the RPA on formation and cohesion (on r2SCAN's orbitals) gives LiMg4InSi in P4/mmm a RPA cohesive energy of 2.13 eV per atom.
r2SCAN meta-GGA gives LiVMoN3 in P6_3mc (remark: the magnetic order is undecided) a largest local moment of 0.25 Bohr magnetons, a magnetisation μ0M of 0.00 T, a modulus of the electron spin polarization P(EF) of 0.00 % and a magnetic energy difference ΔE = E_other − EFM (lowest-energy other order) of -2 meV per magnetic atom.
a learned potential, harmonic, on a structure that the potential relaxed and DFT didn't predicts that ScIrGe in Pnma (element: Ge) has a minimum optical mode frequency at Γ from a machine-learning force field (MLFF, imaginary modes negative) of 87 cm⁻¹, a highest Γ-point phonon frequency without LO-TO splitting (machine-learning potential) of 304 cm⁻¹, a phonon ω_min over cell-doubling q (ML potential, < 0 if imaginary) of 59 cm⁻¹, a wavenumber of the largest imaginary mode from a machine-learned force field (written as negative, 0 if absent) of 0 cm⁻¹, a phonon ω_max (MLIP) of 322 cm⁻¹ and a mean phonon frequency ⟨ω⟩ (MLIP) of 185 cm⁻¹.
anisotropic Eliashberg theory in r2SCAN predicts that Chevrel-phase Mo3S4 has an anisotropic Migdal–Eliashberg critical temperature Tc (r²SCAN, SOC-corrected where applicable) of 16.2 K.
G0W0 from r2SCAN, with spin-orbit coupling where it matters, at 300 K predicts that Na2BiNbO6 in P2_1/c (start: r²SCAN, carriers: electrons) has a G0W0 electron density-of-states effective mass of 0.57 m_0.
r2SCAN meta-GGA gives 1:2 ordered perovskite barium zinc tantalate an elastic shear modulus of 74 GPa and a Young's modulus E of 190 GPa.
r2SCAN, quasi-harmonic to first order gives phenacite-type germanium nitride a r²SCAN orientation-averaged coefficient of linear thermal expansion at 300 K of 1.6 10⁻⁶/K, an average linear thermal expansion coefficient from 300 to 1000 K calculated with r2SCAN of 3.0 10⁻⁶/K, a r2SCAN Grüneisen parameter γ at 300 K of 0.43 and a r2SCAN thermal pressure coefficient at 300 K of 0.94 MPa/K.
r2SCAN+rVV10 predicts that the (0001) Li4Ca(O2)3 surface in P-6c2 has a VBM depth below vacuum of 3.88 eV.